- RuNbZr₃ in R3m: MS-PBEl (remark: doubtful: it includes the strain energy of another functional's geometry) ΔE_mix vs. R-3m Zr₄Ru and R-3m Nb₄Ru 7.864 meV/atom